Computed values

AuCl$_4$Tl in #12
functional: rev-vdW-DF2
formation enthalpy: -0.68 eV per atom

AsLa$_3$OS$_2$ in #12
functional: PBEsol
formation enthalpy: -2.25 eV per atom